Q: What does HSE06 give for Ca₂Sn₃O₈ (C2/m) (+2% uniaxial strain along [010], other dimensions held)?
A: The computed smallest direct gap is 4.408 eV.

Task: estimate the r2SCAN0 result for Ti₂SnPtS₈ (P3m1).
Answer: computed smallest direct gap 2.035 eV

Task: estimate the HSE06 result for Mg₂TiO₄ (P3̄m1).
Answer: computed smallest direct gap 6.128 eV

Q: What does MS-B86bl give for zinc-blende BeO?
A: The computed smallest direct gap is 7.853 eV.
Experimentally, BeO (P63mc) has a band gap of 10.5 eV (300 K, average over anisotropy).